Computed values

When HCOOH* → COOH* + H* on Ru(0001) precovered with 5.9 CH3/nm² (1.02 nm² cell) is calculated with r2SCAN+rVV10//rev-vdW-DF2 (remark: the same calculation in rev-vdW-DF2 missed its lab check on clean surfaces' barriers; any barrier to entering the layer is left out), the apparent activation energy relative to the gas-phase reactant is -0.55 eV. When the reaction Rh(CH2CHCHCH2)(Cp)* → Rh(CH2CHCCH2)(Cp)* + H* on Rh(111) precovered with 12.7 H per nm² (1.57 nm² cell) is calculated with r2SCAN+rVV10//rev-vdW-DF2 (remark: the same calculation in rev-vdW-DF2 missed its lab check on clean surfaces' barriers; the barrier may be too high, as the path starts above the reactants' lowest state; the slab's lower magnetic state isn't used), the apparent activation energy relative to the gas-phase reactant is -0.67 eV.